First-principles data

| Formula | Space group | System | Theory | Remark | Result |
|---|---|---|---|---|---|
| La2S2Te | I4/mmm | P = 6 GPa | GGA-PBEsol | doubtful | ε_s 25.0 |
| Li2NbTaO6 | R-3 | - | RPBE | - | calculated direct band gap 2.997 eV |